Computed values

PBEsol run on (110) tetragonal Fe2IrAl3 surface [#123], 4.1-Å-thick slab finished: net magnetization = 0.72 Bohr magnetons per atom
BEEF-vdW run on (11-20) hexagonal Mn4ZnGaC2 surface [#187], 7.1-Å-thick slab finished: net magnetization = 1.02 Bohr magnetons per atom
GAM run on (11-20) trigonal SrCoAsO6 surface [#149], 7.3-Å-thick slab finished: net magnetization = 0.22 Bohr magnetons per atom
BEEF-vdW run on trigonal CdMn2Br6 [#162] finished: net magnetization = 1.11 Bohr magnetons per atom
HSE06 run on Fe4Ge [I4/m], (110) surface, 4.4 Å film finished: net magnetization = 2.48 Bohr magnetons per atom
PBEsol run on (100) rutile VO2 surface [#136], 9.1-Å-thick slab finished: net magnetization = 0.33 Bohr magnetons per atom
r²SCAN run on IrIn2O6 [P42/mnm] finished: net magnetization = 0.12 Bohr magnetons per atom
TASK run on monoclinic MnIr5 [#10] finished: net magnetization = 0.56 Bohr magnetons per atom
GAM run on RbTiSe2 [C2/c], (001) surface, 5.5 Å film finished: net magnetization = 0.25 Bohr magnetons per atom
r2SCAN-L run on tetragonal ZrCoPt2 [#139] finished: net magnetization = 0.39 Bohr magnetons per atom
r²SCAN run on tetragonal MnPdAl2 [#123] finished: net magnetization = 0.66 Bohr magnetons per atom
LDA run on orthorhombic CuGeO3, two-dimensional structure, layer number N = 1 (remark: not the ground state) finished: net magnetization = 0.00 Bohr magnetons per atom
HSEsol run on tetragonal PrCoGe3 [#107] finished: net magnetization = 0.41 Bohr magnetons per atom
r²SCAN run on orthorhombic Ru5Ni3Ir3Co [#44] finished: net magnetization = 0.37 Bohr magnetons per atom
r²SCAN run on cubic HfRuCo4 [#216] finished: net magnetization = 1.26 Bohr magnetons per atom
SOGGA run on CrGaSe3 [Cmc21] finished: net magnetization = 0.60 Bohr magnetons per atom